{"compound": "Si(111), with one H on each top Si atom", "system": "etch step (*Si)SiF3 + HF(g) → *SiH + SiF4(g) (HF breaking the last Si-Si back bond), 1.15 nm² cell", "method": "transition-state theory on rev-vdW-DF2//r²SCAN+rVV10", "remark": "r2SCAN+rVV10 missed its lab check on barriers", "base-10 logarithm of the forward rate per unoccupied site in s⁻¹, from the gas at 1 Torr, 25 °C": -17.4, "base-10 logarithm of the forward rate per unoccupied site in s⁻¹, from the gas at 1 Torr, 250 °C": -8.9, "base-10 logarithm of the forward rate per unoccupied site in s⁻¹, from the gas at 1 Torr, 600 °C": -4.3, "log10 of the kinetic constant in s⁻¹ for the adsorbed molecule passing over the barrier at 25 °C": -11.0, "log10 of the kinetic constant in s⁻¹ for the adsorbed molecule passing over the barrier at 250 °C": -1.5}
{"compound": "α-cristobalite SiO2(101) with 4.9 single silanols per nm²", "system": "etch step (*O)2SiF2 + CH3F(g) → (*O)SiF3 + *OCH3 (CH3F breaking the Si-O back bond; once the site has reacted with 1 HF), 1.63 nm² cell", "method": "transition-state theory on RPBE//r²SCAN+rVV10", "remark": "r2SCAN+rVV10 missed its lab check on barriers", "log10 of the forward rate per vacant site (s⁻¹) from the gas at a reactant partial pressure of 1 Torr and 25 °C": -45.1, "log10 of the forward rate per vacant site (s⁻¹) from the gas at a reactant partial pressure of 1 Torr and 250 °C": -25.0, "log10 of the forward rate per vacant site (s⁻¹) from the gas at a reactant partial pressure of 1 Torr and 600 °C": -14.0}
{"compound": "H-terminated Si(001)-(2×1) with one subsurface Ge atom directly below the reaction site", "system": "reaction SiCl2(g) + H* → SiHCl2* (insertion in a surface bond) at a surface Si atom, slab model with a 2.36 nm² lateral cell", "method": "transition-state theory on r²SCAN+rVV10", "remark": "not checked against measurements", "log10 of the rate in s⁻¹ per unoccupied site for gas-phase reactant at 1 Torr crossing the barrier at 400 °C": 1.4, "log10 of the rate in s⁻¹ per unoccupied site for gas-phase reactant at 1 Torr crossing the barrier at 600 °C": 1.4, "log10 of the rate in s⁻¹ per unoccupied site for gas-phase reactant at 1 Torr crossing the barrier at 800 °C": 1.5, "log10 of the rate in s⁻¹ per unoccupied site for gas-phase reactant at 1 Torr crossing the barrier at 1000 °C": 1.6, "log10[k(400 °C)/s⁻¹], starting from the adsorbed state": 8.2, "log10[k(600 °C)/s⁻¹], starting from the adsorbed state": 9.1}